* Cr₃FeS₄ (I-42m, No. 121): HISS highest spin moment of any atom 3.489 Bohr magnetons